Calculated properties

Calculations on the neutral magnesium vacancy in rhombohedral Mg2InN (space group No. 166) (28-atom simulation cell) with SCAN (remark: doubtful) yield a N(E) within ~0.4 eV of EF of 0.234 states/eV per atom.
Calculations on rhombohedral ordered Zr0.5Ti0.5As (space group No. 160) with DFT (r2SCAN) yield a length of lattice vector a of 3.707 Å, a c-axis lattice parameter of 19.15 Å, a ρ_calc of 6.315 g/cm³, an average distance from each atom to its closest neighbor of 2.620 Å and a minimum atomic pair distance r_min of 2.559 Å.